Calculated properties

a-SiO2 carrying 1.4 free OH nm⁻², ligand transfer O* + PF5 → O-PF4* + F*, which hands F to a top Si atom (originally bonded to 4 O), 1.45 nm² cell by HSE06-D3(BJ)//r²SCAN+rVV10 (remark: not checked against measurements; one patch of a glass that a learned potential made; the site is in a strained three-membered ring; the surface is metastable, as it has a lower form) → energy of adsorption before the reaction step (negative if bound) -0.53 eV
H-saturated Si(100)-2×1 (two H per dimer, one on each Si), reaction Si-H* + TaF5 → Si-TaF4* + HF (ligand exchange on a hydrogen-ended surface), 1.18 nm² cell by RPBE//r²SCAN+rVV10 (remark: not checked against measurements) → energy change on reactant adsorption (adsorbed minus separated) 0.28 eV, reaction energy with reactants and products at infinite separation 1.51 eV, reaction energy from isolated reactants to adsorbed products (before desorption) 1.56 eV, E_des of the gas-phase product -0.05 eV
H/Si0.5Ge0.5(100)-(2×1) at a coverage of one H on each dimer atom, etch step (*Ge)2(*SiH)Ge• + IF5(g) → (*Ge)2(*SiH)GeF + IF4(g) (the dangling bond taking F from IF5), 1.22 nm² cell by HSE06-D3(BJ)//r²SCAN+rVV10 (remark: not checked against measurements; one random arrangement of the alloy) → energy change on adsorption of the intact reactant (negative if bound) -0.39 eV
a-Si3N4 surface at coverages of 4.3 nm⁻² for NH2 and 4.3 nm⁻² for NH, etch step (*N)SiF3 + HF(g) → *NH + SiF4(g) (HF breaking the last Si-N back bond; once the site has reacted with 2 HF), at the Si that starts bonded to F at 1.57, F at 1.58, F at 1.59 and N at 1.68 Å, whose 1.68 Å bond breaks, 1.16 nm² cell by RPBE//r²SCAN+rVV10 (remark: not checked against measurements; one patch of a glass that a learned potential made; one site of one small amorphous model; the reference surface relaxed to a lower form; the surface is metastable, as it has a lower form) → energy change on adsorption of the intact reactant (negative if bound) -0.46 eV
Ge(111) terminated with one H per outermost Ge atom, etch step I2(g) → I (on its neighbour I) + I (on the site's own Ge), with the surface's Ge-I parted (the first reaction of I2 near the Ge-Ge back bond of (*Ge)GeI3; once the site has reacted with 2 HI), 1.25 nm² cell by HSE06-D3(BJ)//r²SCAN+rVV10 (remark: not checked against measurements) → energy of adsorption before the reaction step (negative if bound) -0.83 eV, product energy with respect to the separated reactants -0.79 eV
3C-SiC(001)-2×1 with the rest of the surface covered by H, reaction SiH2Cl2(g) → SiHCl2* + H* (dissociative adsorption) at the two atoms of one dimer (bare Si and bare Si), 1.52 nm² cell by r²SCAN+rVV10 (remark: not checked against measurements) → energy of adsorption before reaction, with negative values for bound states -0.53 eV, E_rxn (product vs. separated reactants) -3.14 eV
α-Al2O3(0001), hydroxylated, 15.3 bridging OH groups/nm², reaction O-H* + NiCp2 → O-Ni(C5H5)* + CpH (first ligand exchange), 1.37 nm² cell by ωB97M-V//r²SCAN+rVV10 (remark: not checked against measurements) → energy of adsorption before reaction, with negative values for bound states -0.82 eV, energy of the separated products relative to the separated reactants 0.99 eV, best-site reaction energy including product desorption, from separated reactants to separated products (best of the sites found) 0.00 eV, reaction energy from separated reactants to adsorbed products, before desorption 0.30 eV, desorption energy of the gas-phase product 0.69 eV
GaAs(110) clean surface, reaction Sb(CH3)3(g) → Sb(CH3)2* + CH3* (dissociative adsorption; Sb(CH3)2 goes to the As atom and CH3 to the Ga atom) at two top atoms that face each other across a trough (bare Ga and bare As), 1.35 nm² cell by ωB97M-V//r²SCAN+rVV10 (remark: not checked against measurements) → energy of adsorption before reaction, with negative values for bound states -1.18 eV, E_rxn (product vs. separated reactants) -0.74 eV
non-crystalline InGaZnO4 bearing 6.9 surface OH groups per nm², reaction O-SiH(NMe2)2* + H2O → O-SiH(NMe2)(OH)* + HNMe2 (co-reactant's ligand exchange; following O-H* + SiH(NMe2)3 → O-SiH(NMe2)2* + HNMe2; the grafted Si is bonded to one O of the surface), 1.16 nm² cell by RPBE//r²SCAN+rVV10 (remark: not checked against measurements; one patch of a glass that a learned potential made) → energy change on reactant adsorption (adsorbed minus separated) -0.35 eV, reaction energy with reactants and products at infinite separation -1.47 eV, final-state energy with the by-product desorbed, referenced to the isolated reactants (best site found) -1.31 eV, reaction energy from isolated reactants to adsorbed products (before desorption) -1.40 eV, E_des of the gas-phase product -0.07 eV
bare (10-10) face of AlN, reaction AsH3(g) → AsH2* + H* (dissociative adsorption; AsH2 goes to the Al atom and H to the N atom) at two bonded surface atoms (bare Al and bare N), 1.23 nm² cell by HSE06-D3(BJ)//r²SCAN+rVV10 (remark: not checked against measurements) → energy change on reactant adsorption (adsorbed minus separated) -1.15 eV, energy change on forming the product from the separated reactants -2.47 eV